* ordered In0.25Ga0.5Al0.25P0.5As0.5 [Fmm2]: WC (remark: doubtful: it includes the strain energy of another functional's geometry) ΔE_mix vs. Fmm2 Ga3AlP2As2 and Fmm2 In3AlP2As2 8.482 meV per atom